First-principles data

Crystal & Symmetry & Case & Method & Remark & Result \\
\hline
B-Ta2O5 & C2/c & interstitial Fe & DD-RSH-CAM & a lower state may be missing; this method missed its lab check on levels & PL FWHM (300 K, hole capture, initial charge +2) 0.73 eV \\
Al₂La & Fd-3m, #227 & N in an interstitial position (Nᵢ) & PBEsol + defect scattering theory & not checked against measurements & residual resistivity per atomic percent in the dilute limit 30.1 μΩ cm per at.% \\
trilayer of hcp Ru(0001), an N-terminated B1 TiN(111) film 7 atomic planes thick, and hcp Ru(0001), listed bottom to top & - & layers given from bottom to top, coincidence supercell of 9:7:9 surface cells, strain ≤ 1.6%, close-packed directions rotated by 19° then 19° from one crystal to the next & LAK + Landauer transport & the same calculation in r2SCAN missed its lab check on sharp joins of pure metals; an idealized interface & specific resistance 2.12 fΩ m²; mean electron reflectivity 78.4 %; conductance per area from the Landauer formula 0.3704 ×10¹⁵ S/m² \\
tantalum-doped 2H-MoS₂ (P63/mmc) at a doping level of 3.7×10²⁰ atoms/cm³ (2% Mo-site substitution) & - & neutral dopants periodically arranged in the layered bulk, cell fixed to the undoped r2SCAN+rVV10 one, spin-orbit interaction omitted & TASK on r2SCAN+rVV10 geometries & not checked against measurements & number of free holes per dopant atom 1 \\
Ge on S's site in free-standing monolayer 2H-MoS2 & - & - & r2SCAN+rVV10 with spin–orbit coupling & such values missed their lab check & (2−/−) thermodynamic transition level above the valence band edge 2.05 eV; (2−/−) thermodynamic transition level below the conduction band edge -0.32 eV; (-1/-2) charge transition level relative to the vacuum level -4.07 eV \\
clean (111) surface of iridium & - & intact adsorbed C2H2, coverage 0.98 × 10¹⁴ cm⁻² & r2SCAN on r2SCAN+rVV10 geometries & - & electron work function (EWF) with adsorbate 5.11 eV \\
Heusler ScCu2In & Fm-3m & r2SCAN structure & r2SCAN with spin–orbit coupling + Boltzmann transport with a constant relaxation time & the same calculation in r2SCAN missed its lab check on Hall coefficients for a constant mean free path; the mean Hall coefficient's sign depends on the scattering that is assumed & ordinary RH at 295 K (low-field limit, negative if electron-like) -0.278 ×10⁻¹⁰ m³/C \\
oxygen vacancy near the a-HfO₂/a-SiO₂ interface & - & 0.3 Å into the amorphous HfO2 from interface 1, total charge 0, reaction: the O vacancy + H2 → 2 H on its cations & RPBE + transition-state theory with a kT/h prefactor & one path at one site in one model; the H2 is bound to the site; not checked against measurements & decadic logarithm of the ZPVE-corrected rate constant of the reverse reaction in s⁻¹ at 125 °C -1.7; decadic logarithm of the ZPVE-corrected rate constant of the reverse reaction in s⁻¹ at 400 °C 4.5 \\
isolated slab with 8 metal-atom layers built from bulk P21/c ZrO₂ in the (011) orientation & - & each face with 1 O exchanged for NH per 38 Å² & r2SCAN+rVV10 & not checked against measurements & effective coordination number (ECoN) of cation layer 1, counted from the surface (average of the two surfaces) 5.3; effective coordination number (ECoN) of cation layer 2, counted from the surface (average of the two surfaces) 6.2; effective coordination number (ECoN) of cation layer 3, counted from the surface (average of the two surfaces) 6.8; effective coordination number (ECoN) of cation layer 4, counted from the surface (average of the two surfaces) 6.8 \\
NiAl (CsCl structure) Σ3 (112)[1-10] STGB containing Zn substituted for Ni & - & GB solute coverage = 4.98 atoms nm⁻² & DFT (r2SCAN) & - & nearest-neighbor Zn-Ni distance (shortest) 2.44 Å; nearest-neighbor Zn-Al distance (shortest) 2.47 Å; Bader charge qB of the Zn impurity -0.75 e; grain boundary expansion relative to the clean boundary, measured along the boundary normal 0.14 Å \\
gaseous OsOCl2⁺ & - & doublet, cation of: dichlorooxoosmium & ωB97X-D3(BJ) & - & ZPVE 0.163 eV \\
reaction BHFCl(g) → BHF(g) + Cl(g) & - & - & B2GP-PLYP-D3(BJ)//ωB97X-D3(BJ) & not checked against measurements & bond dissociation energy at 0 K 5.23 eV \\
polar orthorhombic (Pca21) HfO2 with Si on 3.12% of the cation sites and uncompensated vacancies on 1.56% of the O sites & - & stress-free, one quasi-random Hf31SiO63 cell & DFT (LDA) & not checked against measurements & mean static k value at fixed strain 21.5; one third of the trace of the optical dielectric tensor 5.42; ε11^S (static, a = long axis) 19.1; static dielectric tensor component ε22 at constant strain 23.6; static dielectric tensor component ε33 at fixed strain, with 3 along the polar axis c 21.9 \\
the gas-phase dissociation GeF(NH2)2 → GeF(NH2) + NH2 & - & - & CCSD(T)//ωB97X-D3(BJ) & not checked against measurements & bond dissociation energy at 0 K 1.36 eV \\
(111) face of bare gold & - & ordered monolayer of the alkyne C10H18 (R-C≡CH → RCC* + ½ H2, R = octyl), packing density 4.58 molecules/nm², 1 per supercell & BEEF-vdW on rev-vdW-DF2 geometries & this kind of calculation missed its lab check; such changes were mostly too negative; without the herringbone reconstruction & work function change upon coating -2.01 eV \\
SiClF adsorbed on Si-terminated IrSi(011) (axes b < a < c) & - & - & rev-vdW-DF2 & this method missed its lab check & ΔEf [HF(g)/SiH₄(g)/HCl(g)/H₂(g) reference] -3.57 eV \\
bare tungsten(110) & - & MoO2Cl2 adsorbed, 1.13 nm² supercell & RPBE//r2SCAN+rVV10 & not checked against measurements; the adsorbed molecule has a nearly broken bond & non-dissociative adsorption energy (negative if bound) -2.73 eV \\
amorphous InGaZnO4 of low density (5.53 g/cm³) & - & O atom (bonded to 1 In, 1 Ga and 1 Zn; 3.20 Å from the defect) at an O vacancy holding one H (charge +1; as H on metal; the missing O was bonded to 1 In, 1 Ga and 1 Zn; nearest metals Zn at 1.9 Å, In at 2.1 Å, Ga at 2.7 Å, Zn at 3.4 Å and Zn at 3.4 Å) & DFT (r2SCAN) & such values missed their lab check; a learned potential made the glass; includes a lasting rearrangement of the glass & ¹⁷O quadrupolar coupling constant C_Q 5.56 MHz; electric field gradient asymmetry parameter 0.64 \\
a-Al₂O₃ slab with 7.2 surface OH per nm² & - & reaction [C2H3O2]* + Mo(cht)(CO)3 → [C2H3O2]Mo(cht)(CO)2* + CO (Mo(cht)(CO)3 = tricarbonyl(cycloheptatriene)molybdenum) at a full inhibitor layer of acetic acid (bound by AcOH + OH* → C2H3O2* + H2O; 5.4 per nm²), 1.11 nm² supercell, gas pressure 10 Pa & transition-state theory on ωB97M-V//r2SCAN+rVV10 & not checked against measurements; one patch of a glass that a learned potential made; the reference layer relaxed to a lower form; the slab has a lower form; with estimated vibrations & Ea,des of the gaseous product at 250 °C (Arrhenius) 0.23 eV; 250 °C desorption rate constant of the gaseous product, as log10(k/s⁻¹) 12.1 \\
water-induced Si–N bond scission in aqueous Si(OH)₃-NHCH₃ (a molecular model of SiCN) & - & associative pathway in pure water, 3 extra explicit H2O & DLPNO-CCSD(T)/CBS//B3LYP-D4 plus ωB97M-V/SMD solvation & this method missed its lab check; the change with temperature is unreliable; ωB97M-V's Si-N barriers are far below those from measured etch rates & log10 of the Eyring rate constant per bond (s⁻¹) in pure water at 80 °C 2.7; log10 of the Eyring rate constant per bond (s⁻¹) in pure water at 160 °C 2.7 \\
gas-phase reaction e + AsCl₂(SH) → AsCl(SH) + Cl⁺ + 2e & - & - & PBE0-D3(BJ)//ωB97X-D3(BJ) & not checked against measurements & thermodynamic threshold (T = 0 K) 16.11 eV \\
gaseous SeCl(SMe) & - & name: chloro(methanethiolato)selenium & binary-encounter-Bethe (BEB) theory on Hartree-Fock orbitals with an ωB97M-V threshold & not checked against measurements & total EI cross section (10 eV) 0.212 Å²; total EI cross section (12 eV) 0.937 Å²; total EI cross section (15 eV) 2.59 Å²; total EI cross section (20 eV) 5.81 Å²; total EI cross section (30 eV) 10.0 Å²; total EI cross section (50 eV) 13.1 Å² \\
bare molybdenum(110) & - & reaction Ru(EtCp)(dmpd) → Ru(dmpd)* + EtCp* (Ru(EtCp)(dmpd) = (2,4-dimethylpentadienyl)(ethylcyclopentadienyl)ruthenium), 1.12 nm² supercell & r2SCAN+rVV10 & this method missed its lab check on barriers; a higher saddle may lie on the way & apparent activation energy relative to the separated reactants -1.96 eV; max ΔE‡ from a minimum on the path 2.68 eV \\
the aqueous reaction H3PO4 + Sn(OH)3(OIn(OH)2(H2O)) → Sn(OH)3(OP(O)(OH)2) + In(OH)3(H2O) & - & undissociated molecules at 1 mol/L in pure water, no explicit solvent & ωB97M-V/C-PCM//B3LYP-D4 & checked against only a few measurements & reaction Gibbs energy ΔrG at 25 °C 4.8 kJ mol⁻¹ \\
amorphous multicomponent oxide with In, Ga and Zn cations in a mole ratio of 2:1:1 & - & O atom (bonded to 1 In, 1 Ga and 2 Zn; to 1 In, 1 Ga and 1 Zn without the defect; 3.39 Å from the defect) at interstitial H (charge -1; as a hydroxyl; nearest metals Ga at 2.3 Å, Zn at 2.5 Å, In at 2.7 Å, In at 2.8 Å and Zn at 2.8 Å) & DFT (r2SCAN) & not checked against measurements; a learned potential made the glass; it may ionize in a larger cell; metals trap two of the electrons, and in HSE06 such forms are almost never as stable as charge +1; includes a lasting rearrangement of the glass; without the cell's charged background, about 0.2 eV higher per unit of positive charge; with the core hole its sign may differ & initial-state O 1s core-level shift (CLS) from the mean O binding energy in the defect-free film 0.05 eV; ΔEB(O 1s, initial state) with respect to the same site in the defect-free cell 0.43 eV \\
a single Cu adatom on two layers of pseudomorphic Rh on Cu(111) & - & - & transition-state theory on PBEsol & not checked against measurements; the adatom is partly embedded, or the surface buckles under it; probably depends on the cell's size; the added element's arrangement is assumed; the prefactor is assumed, and may be tenfold off & adatom hop rate per path along the easy diffusion direction at 25 °C 21000 s⁻¹; adatom hop rate per path along the easy diffusion direction at 100 °C 1.3e+06 s⁻¹; adatom hop rate per path along the easy diffusion direction at 250 °C 1.6e+08 s⁻¹; adatom hop rate per path along the easy diffusion direction at 400 °C 2.5e+09 s⁻¹ \\
gaseous SiH2(NCMe) & - & name: (acetonitrile)dihydridosilicon & CCSD(T)//ωB97X-D3(BJ) & not checked against measurements & vertical ionization potential 7.33 eV; AIE 6.76 eV; adiabatic EA (anion relaxes to weakly associated fragments) 0.70 eV; VDE of the anionic complex of weakly interacting fragments 1.52 eV \\
polar o-phase (Pca21) HfO₂ (010) film with 6 layers of metal ions and vacuum on both sides & - & polar axis ∥ c, double-sided H₂O adsorption at 4 per 26 Å² per face & r2SCAN+rVV10 & not checked against measurements & tensile (+) or compressive (−) surface stress along the cell's 5.04 Å axis -2.96 N/m; surface stress ⊥ 5.04 Å cell edge (+ tensile, − compressive) -1.91 N/m; shear surface stress along the 5.04 Å cell edge (absolute value) 0.00 N/m \\
amorphous In₂O₃ & - & O atom (bonded to 4 In; 3.61 Å from the defect) at an O vacancy (charge +2; the missing O was bonded to 3 In; nearest metals In at 2.1 Å, In at 2.1 Å, In at 2.3 Å, In at 3.5 Å and In at 3.6 Å) & HSE06 on r2SCAN geometries & such values missed their lab check; a learned potential made the glass; includes a lasting rearrangement of the glass; the sign means little, as η is near 1 & ¹⁷O quadrupolar coupling constant C_Q 2.43 MHz \\
O vacancy with one H inside, in amorphous GaZnO (cation ratio Ga:Zn = 1:2) & - & N = 7 sites, environment 1 Ga + 3 Zn, mean & hybrid DFT (HSE06) & a learned potential made the glass; not checked against measurements & min. single-hop energy barrier for hydroxyl formation from H bound to metal, charge state +1 1.37 eV \\
gaseous VO(OH)3 & - & name: trihydroxooxovanadium & CCSD(T)//ωB97X-D3(BJ) & not checked against measurements & AIE 11.08 eV \\
interstitial hydrogen near the interface between Al₂O₃ and Si(001) & - & 1.5 Å into the amorphous Al2O3 from interface 2, the lower (001) face of Si against Al2O3, bonded to 1 O at charge +1, bonded to 1 Si at charge -1 & DFT (r2SCAN) & one site in one model; shallow levels aren't counted; its depth differs with its charge & thermodynamically stable charge state with the Fermi level at the Si valence band maximum 1 e; most stable charge state for a Fermi level at the Si conduction-band edge -1 e \\